amorphous 48.7In₂O₃·25.2Ga₂O₃·17.4ZnO·8.7WO₃ | r²SCAN (remark: a learned potential made the glass) | low-frequency dielectric constant 15.5
amorphous 61HfO₂·39SiO₂ | r2SCAN with HSE06's shift (remark: a learned potential made the glass) | calculated Tauc band gap 5.91 eV | n(633 nm) 1.873
amorphous 81SiO₂·14.9Al₂O₃·4.2Y₂O₃ | HSE (remark: a learned potential made the glass) | calculated Eg (with band tails) 5.76 eV
a-As₄₀S₆₀ | r2SCAN+rVV10 (remark: a learned potential made the glass) | gravimetric density 3.088 g/cm^3 | Young's modulus 15.0 GPa | average coordination number 2.40 | average bond distance 2.284 Å | formation energy per atom (E_form) -0.0656 eV/atom
Ni₅₄Co₂₇Zr₁₉ amorphous alloy | r²SCAN (remark: a learned potential made the glass) | gravimetric density 8.469 g/cm^3 | average coordination number 12.1 | average bond distance 2.611 Å | formation energy per atom (E_form) -0.141 eV/atom
a-Si₀.₆₈Al₀.₂La₀.₁₂O₁.₂₉₃N₀.₃₆₅ | HSE (remark: a learned potential made the glass) | calculated Eg (with band tails) 4.52 eV
amorphous 52.6SiO₂·32.6CaO·5.3Na₂O·9.5MgO | r2SCAN+rVV10 (remark: a learned potential made the glass) | gravimetric density 2.735 g/cm^3 | Young's modulus 73.6 GPa | average coordination number of the cations 4.91 | average bond distance 2.050 Å | formation energy per atom (E_form) -3.09 eV/atom
a-Si₃₁Te₆₉ | r2SCAN with HSE06's shift (remark: a learned potential made the glass; this method failed a lab check: Tauc gap, between like materials) | calculated Tauc band gap 1.17 eV